L21 FeCo$_{2}$Ge, +2.4% axial strain along [110] at fixed cross-section by MS-PBEl → density of states within about 0.2 eV of the Fermi level 0.233 states/eV per atom, mean Fermi velocity 6.761 10⁵ m/s, spin polarisation near the Fermi level 39.36 %, largest spin moment on one atom 3.058 μB, energy relative to the unstrained cell 6.954 meV/atom, uniaxial stress, positive in tension 7.816 GPa
ordered Ga$_{0.75}$Al$_{0.25}$P$_{0.5}$Sb$_{0.5}$ (space group P3m1), fixed Ga$_{3}$AlP$_{2}$As$_{2}$ cell by OFR2 → computed band gap 0.00 eV
AsF$_{4}$ (space group P1), P = 3 GPa by DD-r2SCANH+SOC → computed band gap 8.42 eV
BaCdIn$_{3}$ (space group I$\bar{4}$m2), -1% uniaxial deformation along [100] by r2SCAN+SOC → density of states within about 0.2 eV of the Fermi level 0.295 states/eV per atom
post-perovskite CaPtO$_{3}$ by PET-MAD-S 1.6 (machine-learned potential) → mean lattice thermal conductivity at 300 K 29.49 W/(m K), mean lattice thermal conductivity at 300 K with a single isotope of each element 30.03 W/(m K)
Ba2Pd3 (space group Immm) by DFT-PBEsol → density 8.111 g/cm³, mean distance to the nearest neighbour 2.907 Å, lattice constant a 4.728 Å, lattice constant b 5.550 Å, lattice constant c 9.268 Å, mean distance from the Ba site to its 15 nearest neighbours 3.478 Å
ZrIrCu (space group Cmcm) by DFT-PBEsol → density of states within about 0.2 eV of the Fermi level 0.581 states/eV per atom, shear modulus (Hill average) 69.23 GPa, Young's modulus (Hill average) 185.5 GPa, Poisson's ratio (Hill average) 0.340, longitudinal speed of sound in a polycrystal 4.879 km/s, transverse speed of sound in a polycrystal 2.404 km/s
zinc telluride (space group P$\bar{3}$m1) by PBE0 → computed band gap 2.33 eV; vs measured: ZnTe (sphalerite, F-43m): band gap 2.25 eV (at Γ)
TiTa$_{4}$ (space group R$\bar{3}$m) by DFT-PBEsol → resistivity times mean free path, ρλ (in the basal plane) 5.676 10⁻¹⁶ Ω m², resistivity times mean free path, ρλ (along c) 5.693 10⁻¹⁶ Ω m², Poisson's ratio (Hill average) 0.367, longitudinal speed of sound in a polycrystal 4.205 km/s, transverse speed of sound in a polycrystal 1.926 km/s, elastic Debye temperature 249.4 K
Ta4As5P3 (space group P1) by DFT (r2SCAN) → volume 17.2 Å³/atom
Sb$_{2}$Al$_{3}$P$_{5}$ (space group I$\bar{4}$m2), P = 3 GPa by DFT (r2SCAN) → volume 22.5 Å³/atom
Mg$_{2}$SiS$_{4}$ (space group I$\bar{4}$2m) by SevenNet-0+D3(BJ) (machine-learned potential) → formation energy -1.19 eV/atom
Y$_{2}$CoSn$_{3}$ (space group Cm) by PET-OMat-S (machine-learned potential) → formation energy -0.51 eV/atom
Ca$_{2}$AgInS$_{4}$ (space group Cm) by DFT-PBEsol → transverse speed of sound in a polycrystal 1.735 km/s, elastic Debye temperature 195.0 K
Rh$_{2}$ZnIn (space group P4/mmm) by SCAN → density of states within about 0.2 eV of the Fermi level 0.307 states/eV per atom, mean Fermi velocity 6.571 10⁵ m/s
SrPb$_{4}$Se$_{5}$ (space group Immm) by PET-MAD-S 1.6 (machine-learned potential) → bulk modulus 48 GPa
YAgSi (space group P6$_{3}$mc), fixed YAgGe cell by DFT (r2SCAN) → resistivity times mean free path, ρλ (along c) 181.3 10⁻¹⁶ Ω m²
Sb$_{2}$SnSe$_{5}$ (space group P1) by optB88-vdW → volume 34.3 Å³/atom
TiVW (space group P3m1) by PBEsol+DMFT → largest lasting moment of a d shell in the paramagnet 0.315 μB, largest instantaneous moment of a d shell 1.904 μB, mass enhancement of the quasiparticles 1.213
ordered PbS$_{0.25}$Se$_{0.5}$Te$_{0.25}$ (space group P4/mmm), (001)-plane biaxial strain: -0.5% by GFN1-xTB (tight binding) → energy relative to the unstrained cell 1.255 meV/atom, mean in-plane stress, positive in tension -1.507 GPa
Pt$_{2}$Al$_{3}$ (space group P$\bar{3}$m1) by MVS → density of states within about 0.2 eV of the Fermi level 0.164 states/eV per atom
CdHg2Zn3Te6 (space group P3m1) by Stillinger-Weber (force field) → bulk modulus 48 GPa
AgMnO$_{2}$ (space group C2/m), (100)-plane biaxial strain: +1% by DFT (r2SCAN) (remark: not the ground state) → net magnetic moment 1.00 μB/atom
Be$_{5}$CdTe$_{6}$ (space group P31m) by rMS-RPBEl → hole mass (harmonic mean over directions) 0.347 m_e